Calculated properties

r2SCAN+rVV10 gives SrAg2BiSb (space group P4/nmm) a bare intraband plasma frequency ħω_p of 4.34 eV, a lowest bare plasma energy over all polarisations of 1.22 eV, a lowest bulk plasmon energy of 11.57 eV, a solar absorptance of an opaque sample of 49 %, a daylight transmission at 10 nm thickness of 30 % and an energy width ΔE of the hyperbolic window of 0.65 eV. r2SCAN+rVV10 gives Ca4Pt (space group Cmce) a worst-axis resistivity scaling figure of merit ρ0 × λ of 34.2 ×10⁻¹⁶ Ω m².